First-principles data

[r²SCAN] Si_Hf defect near the interface between amorphous HfO2 and the amorphous SiO2 beneath it, 0.3 Å into the amorphous HfO2 from interface 2, at a site bonded to 7 O, Fermi level at the VBM of amorphous HfO2, against Si and hcp Hf (remark: one site in one model; not converged with the cell's size; not checked against measurements): formation energy for a defect charge of +2 = 2.73 eV, formation energy for a defect charge of +1 = 3.21 eV, formation energy for a defect charge of 0 = 3.12 eV, formation energy for a defect charge of -1 = 7.57 eV
[RPBE//rev-vdW-DF2] CHCHCCCH adsorbate on the Co/Si-terminated CoSi2(110) facet (remark: the same calculation in rev-vdW-DF2 missed its lab check; the surface itself rearranges): formation energy (reference species: CH4(g), H2(g)) = 7.61 eV
[RPBE//rev-vdW-DF2] Al(CH3)2 adsorbed on Al/Ni-terminated NiAl(110) precovered with 3.0 Me-amd per nm², 1.64 nm² cell, Me-amd: N,N'-dimethylacetamidinate (remark: the same calculation in rev-vdW-DF2 missed its lab check on clean surfaces): formation energy w.r.t. Al(s) + CH4(g) + H2(g) = 2.72 eV
[r2SCAN+rVV10] near-interface V_W in a-HfO2/1L WSe2, 3.2 Å into the monolayer WSe2 from interface 1, at a site bonded to 6 Se, Fermi level at the VBM of monolayer WSe2, against bcc W (remark: one site in one model; the defect moves or rebonds away from this site; not converged with the cell's size; not checked against measurements): formation energy for a defect charge of +3 = 4.82 eV